Calculated properties

ThTe (Pm-3m)
functional: r2SCAN+rVV10
G: 57 GPa
E: 142 GPa